Simulation summary

When the CHC adsorbate layer on the Si termination of C49-TiSi2(021) (axis convention a < c < b) (1.36 nm² of surface per periodic cell) is calculated with RPBE//rev-vdW-DF2 (remark: not checked against measurements), the mean energy of formation per adsorbate from CH4(g) and H2(g) at 0.7 per nm² is 3.30 eV and the mean energy of formation per adsorbate from CH4(g) and H2(g) at 3.7 per nm² is 3.38 eV.